## tetragonal strontium titanate in I4/mcm, rhenium atom occupying a titanium lattice site (Re(Ti)), charge 0, spin 3/2, about C4h symmetry, nucleus: Ti with 6 O at 1.93 to 1.96 Å, 3.92 Å from the atom with the most spin, mean of 6 alike
DD-PBE0 on HSE06 geometries results
remark: not checked against measurements; some of the distortion may be the host's own
C_Q(⁴⁷Ti): -4.34 MHz